A silver dopant on a hafnium site in ZrHfO$_4$ (space group Pc) (N↑ − N↓ equivalent to 1 μB at q = -2 and 0 μB at q = -3) was studied in HSE06 (remark: such values missed their lab check), where its Franck–Condon energy E$_{FC}$ in final charge state -2, from the ground-state geometry of initial charge state -3 equals 1.04 eV, its dimensionless Huang–Rhys coupling constant S for the defect relaxing in charge state -2 from its charge -3 geometry equals 21, its ħω_eff, charge state q = -2, along the -2/-3 configuration coordinate equals 42 meV, its Franck–Condon energy E$_{FC}$ in final charge state -3, from the ground-state geometry of initial charge state -2 equals 1.10 eV, its dimensionless Huang–Rhys coupling constant S for the defect relaxing in charge state -3 from its charge -2 geometry equals 24 and its ħω_eff, charge state q = -3, along the -2/-3 configuration coordinate equals 39 meV.
An indium substitutional next to the oxygen interstitial in diamond cubic Si (space group Fd$\bar{3}$m) (N↑ − N↓ equivalent to 1 μB at q = 0 and 0 μB at q = -1) was studied in r2SCAN (remark: the pair isn't bound at some charges; from an extrapolated curve; such values missed their lab check), where its Franck–Condon energy E$_{FC}$ in final charge state 0, from the ground-state geometry of initial charge state -1 equals 0.17 eV.
A sodium dopant on an aluminum site in wurtzite AlN (space group P6$_3$mc) (total magnetization (μB): 2 for q = 0, 1 for q = -1, metastable minimum for q = -1) was studied in HSE06 (remark: such values missed their lab check), where its Franck–Condon energy E$_{FC}$ in final charge state 0, from the ground-state geometry of initial charge state -1 equals 0.61 eV, its dimensionless Huang–Rhys coupling constant S for the defect relaxing in charge state 0 from its charge -1 geometry equals 9.4, its ħω_eff, charge state q = 0, along the 0/-1 configuration coordinate equals 54 meV, its Franck–Condon energy E$_{FC}$ in final charge state -1, from the ground-state geometry of initial charge state 0 equals 0.67 eV, its dimensionless Huang–Rhys coupling constant S for the defect relaxing in charge state -1 from its charge 0 geometry equals 9.6 and its ħω_eff, charge state q = -1, along the 0/-1 configuration coordinate equals 59 meV.
Se on O's site in bixbyite In2O3 (space group Ia-3) (net spin 1 μB at charge +1 and 0 μB at charge 0) was studied in HSE06 (remark: one charge is never the lowest (negative U); such values missed their lab check), where its Franck–Condon energy E$_{FC}$ in final charge state +1, from the ground-state geometry of initial charge state 0 equals 0.89 eV, its dimensionless Huang–Rhys coupling constant S for the defect relaxing in charge state +1 from its charge 0 geometry equals 39, its ħω_eff, charge state q = +1, along the +1/0 configuration coordinate equals 19 meV, its Franck–Condon energy E$_{FC}$ in final charge state 0, from the ground-state geometry of initial charge state +1 equals 1.27 eV, its dimensionless Huang–Rhys coupling constant S for the defect relaxing in charge state 0 from its charge +1 geometry equals 51 and its ħω_eff, charge state q = 0, along the +1/0 configuration coordinate equals 22 meV.